Crystal & Space group & Functional & Result \\
\hline
Ba2YGeSe5 & Cmc21 & r²SCAN+rVV10 & principal EFG component Vzz at the Y site 4.21 ×10²¹ V/m²; asymmetry parameter of the electric field gradient at Y 0.70; principal EFG component Vzz at the Ge site -8.23 ×10²¹ V/m²; asymmetry parameter of the electric field gradient at Ge 0.66; magnitude of CQ(Ge) 39.0 MHz; highest-frequency Ge NQR line 6.26 MHz \\
NiFeGaO4 & P4_122 & r²SCAN+U & principal EFG component Vzz at the Ni site 0.48 ×10²¹ V/m²; asymmetry parameter of the electric field gradient at Ni 0.66; magnitude of CQ(Ni) 1.86 MHz; highest-frequency Ni NQR line 0.995 MHz; principal EFG component Vzz at the Fe site 1.53 ×10²¹ V/m²; asymmetry parameter of the electric field gradient at Fe 0.51 \\
Ti6MoCo5 & Immm & r2SCAN meta-GGA & principal EFG component Vzz at the Mo site 1.36 ×10²¹ V/m²; asymmetry parameter of the electric field gradient at Mo 0.29; magnitude of CQ(Mo) 0.723 MHz; highest-frequency Mo NQR line 0.214 MHz \\
Y12Co6Bi & Im-3 & r2SCAN meta-GGA & principal EFG component Vzz at the Y site -5.58 ×10²¹ V/m²; asymmetry parameter of the electric field gradient at Y 0.24; principal EFG component Vzz at the Co site 6.18 ×10²¹ V/m²; asymmetry parameter of the electric field gradient at Co 0.95; magnitude of CQ(Co) 62.7 MHz; highest-frequency Co NQR line 12.2 MHz \\